According to PBE, fluorite-type PtGa₂ has a bulk modulus of 109 GPa.